orthorhombic Mg3Hf3Tl2 [Amm2] | LDA | density of states within about 0.4 eV of the Fermi level 0.636 states/eV per atom
tetragonal ordered ZnSe0.8Te0.2 [I-4m2], (100) surface plane, 6.1-Å-thick slab | PBEsol | mean distance to the nearest neighbour 2.419 Å | distance between the film's outermost nuclei 4.643 Å | shortest distance between two atoms 2.389 Å
rhombohedral YInTeSe [R3m], (11-20) surface plane, 6.3-Å-thick slab | HSE06 | electron affinity 2.89 eV
monoclinic Te11Se [C2], (001) surface plane, 17.7-Å-thick slab | LDA | calculated band gap 0.00 eV
triclinic MnBi2Se4 [P-1], neutral Mn on the Bi site (6-fold site), supercell size: 28 atoms | r²SCAN (remark: not the ground state) | net spin moment of the cell 24 μB | largest spin moment on one atom 4.286 μB
ordered Zr0.5Ti0.5O2, (001)-oriented film, t_film ≈ 8 Å, surface ∥ parent {001}_tet, S replacing the outermost O | TPSS | electron affinity 5.35 eV
Sn3S2Se4 [Cm] | HSE06@PBE | calculated band gap 1.39 eV
h-WO3 [P6/mmm], neutral W vacancy, supercell size: 24 atoms | PBEsol | mean outward shift of the defect site's first shell of neighbours -0.209 Å | largest shift of a host atom 0.668 Å
trigonal Hf2TiCN2 [P3m1] | PBE | lattice constant a 3.180 Å | lattice constant c 15.46 Å
monoclinic MgCdZnO3 [P2_1], neutral O vacancy (next to 1 Cd, 1 Mg and 2 Zn), supercell size: 24 atoms | PBEsol | mean outward shift of the defect site's first shell of neighbours -0.039 Å | largest shift of a host atom 0.729 Å
tetragonal RbLiSe [P4/nmm], Zn atom occupying a Li lattice site, 1-in-8 replacement | r²SCAN | lattice constant a 4.627 Å | lattice constant c 7.568 Å | mean distance from the doped site to its 4 nearest neighbours 2.720 Å | change in volume per atom 1.857 %
cubic SrF2 [Fm-3m], (111) surface, 13.2 Å film | r²SCAN | ionization energy 8.09 eV; vs experiment: SrF2 (Fm-3m): ionisation energy 10.96 eV (printed as work function, Fermi energy plus half the gap)
VO2, (100)-oriented film, around 11 angstroms thick, outermost oxygen swapped out for sulfur | PBE (remark: doubtful) | work function 5.59 eV
tetragonal ordered Hf0.5Ti0.5N [P4/mmm], (110) surface plane, 8.7-Å-thick slab | r²SCAN+rVV10 (remark: doubtful: it includes the strain energy of another functional's geometry) | surface energy 1.84 J/m²
orthorhombic ordered CuIn0.5Al1.5 [Fmm2], (110) surface plane, 4.3-Å-thick slab | WC (remark: doubtful) | density of states within about 0.2 eV of the Fermi level 0.557 states/eV per atom
InAl2P3 [P3m1], (11-20) surface, 5.9 Å film | PET-OMAD-S+D3(BJ) (machine-learned potential) | surface energy 1.18 J/m²